Calculated properties

rev-vdW-DF2 gives Pt1 Se2 Te2 Ti1 [P3̄m1, #164] (at a pressure of 1 GPa) a V/N of 23.5 Å^3/atom.
RPBE gives CGeSi [P3m1] a ΔH_f of 0.38 eV per atom.